alpha-alumina (R-3c, rhombohedral), nitrogen–calcium defect pair (N<sub>O</sub>–Ca<sub>Al</sub>), q = +1, S = 1/2, approximately C1 symmetry | DD-PBE0 on HSE06 geometries (remark: this charge is never the stable one) | net spin on all the Al atoms 0.02 electrons | net spin on all the Ca atoms 0.00 electrons | net spin on all the N atoms 0.62 electrons | net spin on all the O atoms 0.36 electrons